Ru2CoNi2Al5(110) surface (P4mm, #99), 6.2 Å thin film
functional: HSE06 hybrid DFT
remark: doubtful: it includes the strain energy of another functional's geometry
surface energy: 2.22 J/m^2

cubic lithium sulfide(110) surface, 22.1 Å thin film
functional: r2SCAN meta-GGA
surface energy: 0.60 J/m^2